At the the study of a defect (r2SCAN, against HSE06's band edges) level, Te on Ti's site in cubic SrTiO3 (space group Pm-3m) shows a defect's formation energy in mid-gap, under the growth that favours it of -1.08 eV.
According to the study of a defect (r2SCAN, against HSE06's band edges), a Cu dopant on a B site in BBaF2GaO3 (space group P63/m, no. 176) has a defect's formation energy in mid-gap, under the growth that favours it of 2.63 eV.
At the the study of a defect (r2SCAN+rVV10, against HSE06's band edges) level, a Co interstitial defect in BiSb7Te12 (space group C2/m, no. 12) shows a defect's formation energy in mid-gap, under the growth that favours it of 1.59 eV and an interstitial's formation energy in mid-gap, from its element of 1.25 eV.
According to the study of a defect (r2SCAN+rVV10, against HSE06's band edges), a Ge dopant on a S site in Ag2CdS2Se2Sn (space group C2, no. 5) has a defect's formation energy in mid-gap, under the growth that favours it of 2.65 eV.
According to the study of a defect (r2SCAN+rVV10, against HSE06's band edges), a F interstitial defect in AgGaSeTe (space group I212121, no. 24) has a defect's formation energy in mid-gap, under the growth that favours it of 1.06 eV and an interstitial's formation energy in mid-gap, from its element of -2.50 eV.
According to the study of a defect (r2SCAN, against HSE06's band edges), a N interstitial defect in Ca3OSi (space group Pnma, no. 62) has a defect's formation energy in mid-gap, under the growth that favours it of 1.12 eV and an interstitial's formation energy in mid-gap, from its element of -1.13 eV.
At the the study of a defect (r2SCAN+rVV10, against HSE06's band edges) level, a Zn interstitial defect in Bi4Se7Si (space group P-3m1, no. 164) shows a defect's formation energy in mid-gap, under the growth that favours it of -0.15 eV and an interstitial's formation energy in mid-gap, from its element of -1.08 eV.
At the the study of a defect (r2SCAN+rVV10, against HSE06's band edges) level, a Fe dopant on a Cu site in CuGaSeTe (space group I212121, no. 24) shows a defect's formation energy in mid-gap, under the growth that favours it of 0.65 eV.
At the the study of a defect (r2SCAN, against HSE06's band edges) level, interstitial H in Sr9Sn3O2 (space group P-3m1) shows a defect's formation energy in mid-gap, under the growth that favours it of -0.38 eV.
At the the study of a defect (r2SCAN, against HSE06's band edges, with one trapped carrier's self-interaction removed) level, a H interstitial defect in ordered Ge0.75Si0.25O2 (space group P3221, no. 154) shows a defect's formation energy in mid-gap, under the growth that favours it of 0.46 eV.
At the the study of a defect (r2SCAN, against HSE06's band edges) level, Ru on Ti's site in HfTi3O8 (space group P2/c) shows a defect's formation energy in mid-gap, under the growth that favours it of 0.60 eV and a defect's formation energy in mid-gap on its cheapest site, under the growth that favours it of 0.55 eV.
At the the study of a defect (r2SCAN, against HSE06's band edges) level, a Cu dopant on an In site in CaFe2O4-type strontium indium oxide shows a defect's formation energy in mid-gap, under the growth that favours it of 1.14 eV.
According to the study of a defect (r2SCAN, against HSE06's band edges), a Zn interstitial defect in ordered CuInSe0.5S1.5 (space group C2, no. 5) has a defect's formation energy in mid-gap, under the growth that favours it of 2.15 eV and an interstitial's formation energy in mid-gap, from its element of 1.22 eV.
At the the study of a defect (r2SCAN, against HSE06's band edges) level, an O vacancy defect in cubic barium tin oxide (space group Pm-3m, no. 221) shows a defect's formation energy in mid-gap, under the growth that favours it of -1.15 eV.
At the the study of a defect (r2SCAN, against HSE06's band edges, with one trapped carrier's self-interaction removed) level, interstitial Al in Zn2Ti3O8 (space group P63mc) shows a defect's formation energy in mid-gap, under the growth that favours it of -2.40 eV and an interstitial's formation energy in mid-gap, from its element of -5.95 eV.
According to the study of a defect (r2SCAN, against HSE06's band edges), a Fe interstitial defect in ordered In1.5Ga0.5O3 (space group R-3, no. 148) has a defect's formation energy in mid-gap, under the growth that favours it of -0.39 eV and an interstitial's formation energy in mid-gap, from its element of -0.39 eV.
At the the study of a defect (r2SCAN, against HSE06's band edges) level, a Pd dopant on a B site in tetraboron carbide (space group Cm, no. 8) shows a defect's formation energy in mid-gap, under the growth that favours it of 4.54 eV.
At the the study of a defect (r2SCAN, against HSE06's band edges) level, an Au dopant on a Sn site in Ca7N6Sn (space group Ibam, no. 72) shows a defect's formation energy in mid-gap, under the growth that favours it of 2.69 eV.
According to the study of a defect (r2SCAN+rVV10, against HSE06's band edges), a Ni dopant on an Al site in ordered In0.875Al0.125Sb (space group F-43m, no. 216) has a defect's formation energy in mid-gap, under the growth that favours it of 1.87 eV and a defect's formation energy in mid-gap on its cheapest site, under the growth that favours it of 1.87 eV.
At the the study of a defect (r2SCAN, against HSE06's band edges, with one trapped carrier's self-interaction removed) level, Y on Ti's site in Ti7Sn3O20 (space group Cmmm) shows a defect's formation energy in mid-gap, under the growth that favours it of 1.27 eV.
At the the study of a defect (r2SCAN, against HSE06's band edges) level, a Cd interstitial defect in Cu2HgS3SnTe (space group Cm, no. 8) shows a defect's formation energy in mid-gap, under the growth that favours it of 1.40 eV and an interstitial's formation energy in mid-gap, from its element of 0.61 eV.
According to the study of a defect (r2SCAN, against HSE06's band edges), a Si dopant on a P site in ordered BeSnAs0.5P1.5 (space group C2, no. 5) has a defect's formation energy in mid-gap, under the growth that favours it of 1.78 eV and a defect's formation energy in mid-gap on its cheapest site, under the growth that favours it of 1.78 eV.
According to the study of a defect (r2SCAN+rVV10, against HSE06's band edges), interstitial Fe in Cs2In2Sb3 (space group P21/c) has a defect's formation energy in mid-gap, under the growth that favours it of 1.52 eV and an interstitial's formation energy in mid-gap, from its element of 1.52 eV.
At the the study of a defect (r2SCAN, against HSE06's band edges, with one trapped carrier's self-interaction removed) level, a Li dopant on a Mg site in orthoenstatite-type magnesium metagermanate shows a defect's formation energy in mid-gap, under the growth that favours it of 0.86 eV.